r2SCAN run on triclinic SnSi6Ge5 in P1, triclinic finished: hole conductivity effective mass (directional harmonic mean) = 0.363 mₑ
BLYP run on m-zirconia, ruthenium-for-zirconium substitution, Ru doping level: 25% finished: M_tot per cell = 2 μB, maximum site-projected spin moment = 1.379 μB